{"compound": "N4Si2W", "space_group": "P6_3/mmc", "method": "r²SCANh", "magnetic moment per atom [μB per atom]": 0.00}